Compound	Space group	System	Functional	Remark	Result
tetragonal Co1 Ru3 Ta1 Ti3	P4mm, no. 99	-	DFT-PBEsol	-	bulk modulus K 224 GPa
CrCo5Cu2	I4/mmm	-	AM05	doubtful	electronic DOS in a window of about ±0.2 eV centered on the Fermi energy 1.281 states/eV per atom; spin polarization near E_F -58.69 %; max. atomic spin moment m_s 1.841 μB
orthorhombic Au1 Se1 Tl1	Cmcm, no. 63	-	BEEF-vdW	-	volume 32.5 Å^3/atom
rhombohedral Ba6 Mo1 O12 W1	R-3, no. 148	biaxially strained by +2% in the (10-10) plane	TASK	-	electron effective mass 2.24 mₑ
W2RuCo	P4/mmm	-	r2SCAN-L	-	formation energy per atom 0.09 eV/atom
trigonal Ni1 Sc3 Zn2	P-3m1, no. 164	-	DFT-r2SCAN	-	volume 17.5 Å^3/atom
orthorhombic Ni2 Y1 Zn1	Pmma, no. 51	+1.2% [100]/[001] shear strain	DFT-r2SCAN	-	mean nearest-neighbour distance 2.508 angstrom; distance from nickel to the closest atom in its first coordination shell 2.436 angstrom; longest Ni bond length in the first coordination shell 2.909 angstrom
orthorhombic Cd3 Mn1 Pt4	Pmmm, no. 47	-	DFT-r2SCAN	-	magnetic moment per atom 0.59 μ_B/atom
triclinic Ca2 Cr1 N3	P-1, no. 2	-	DFT-HSE06	-	calculated E_g^dir 2.160 eV
La3Ni2N6	I4/mmm	-	PBEsol+DMFT	-	largest local d moment surviving at long times in the paramagnet 0.051 μB; maximum short-time (τ = 0) d-shell moment 1.105 μB; ratio of the quasiparticle effective mass to the band mass 1.037
tetragonal Au2 K1 P1	I-42d, no. 122	-	MACE-MPA-0 (machine-learned potential)	doubtful	lowest zone-centre optic mode frequency (negative when imaginary) 20.66 cm^-1
tetragonal Cd1 Hg2 Te4 Zn1	I-4, no. 82	+1.6% biaxial strain parallel to (001), zero out-of-plane strain	WC	doubtful: the gap is so narrow that the bands may be crossed or inverted	calculated bandgap 0.06 eV